SrSn3Se4 (Pm) by DFT (r2SCAN) -> shear modulus 15 GPa, elastic modulus 37 GPa
CuCdIn4 (P4/mcc), (100) surface by DFT (r2SCAN) -> molecular CO$_2$ adsorption energy (DFT, r2SCAN) -0.09 eV
rhombohedral CdAlAsSe (R3m) by the study of doping limits (r²SCAN+rVV10, against HSE06's band edges) -> n-type doping limit below the conduction band minimum 0.13 eV, VBM-referenced Fermi energy at the hole-doping limit 0.63 eV, higher of the two doping limits, each measured into the gap from its band edge 0.63 eV
orthorhombic BaNb$_2$O$_6$ (barium metaniobate) (Pbam), (120) face by DFT (r2SCAN) -> surface energy per unit area 0.8 J m⁻²
monoclinic ZnAl$_{10}$O$_{16}$ (Cm) by DFT (r2SCAN) -> compression modulus 211 GPa
Rh3Ge7 (Im-3m) by DFT (r2SCAN) -> volumetric mass density 8.30 g/cm³, energy above the lowest-energy combination of other phases 75 meV per atom, cohesive energy per atom 4.60 eV/atom, density of states at the Fermi level 0.24 per eV per atom
La3AuN (Pnma) by hybrid DFT (HSE06) -> computed electronic band gap 0.0 eV
tetragonal CuZn$_2$GaTe$_4$ (I$\bar{4}$2m) by r²SCAN+rVV10 -> volumetric mass density 5.83 g/cm³, energy above the lowest-energy combination of other phases 5 meV per atom, cohesive energy per atom 2.97 eV/atom